Computed values

We ran r2SCAN on a phosphorus atom occupying a silicon lattice site neighboring a magnesium atom occupying a silicon lattice site in 4H-SiC (4H host, defect of charge -1 at the Si site having 4 C atoms between 1.88 and 1.89 Å away) (remark: such values missed their lab check) and found that its initial-state C 1s binding-energy shift from the perfect crystal (one atom 1.2 Å from the defect's centre) is -0.75 eV, its initial-state C 1s binding-energy shift from the perfect crystal (mean over 2 atoms 2.4 Å from the defect's centre) is 0.46 eV, its initial-state C 1s binding-energy shift from the perfect crystal (one atom 2.6 Å from the defect's centre, the lower in value of 2 sorts there) is -1.66 eV, its initial-state C 1s binding-energy shift from the perfect crystal (one atom 2.6 Å from the defect's centre, the higher in value of 2 sorts there) is -1.56 eV, its initial-state Si 2p binding-energy shift from the perfect crystal (mean over 2 atoms 2.6 Å from the defect's centre) is -0.40 eV and its initial-state C 1s binding-energy shift from the perfect crystal (one atom 3.2 Å from the defect's centre) is 0.37 eV.